Simulation summary

Within DFT (r2SCAN), Cu self-diffusion along the Σ19 (331)[1-10] symmetric tilt grain boundary in fcc Cu (remark: this method missed its lab check) is found to have a Cu vacancy formation energy of 0.84 eV and a SIA formation energy of Cu of 0.79 eV. Within DFT (PBEsol), Cu self-diffusion along the coincidence interface of Cu(111) with N-terminated TiN(111) (matched at 4:3 surface cells, rotated by 30°, TiN strained by -2.4% and -2.4%) (remark: the same calculation in r2SCAN missed its lab check; an idealized interface; may depend on the cell's width) is found to have a Cu vacancy formation energy of 0.46 eV and a SIA formation energy of Cu of 2.58 eV.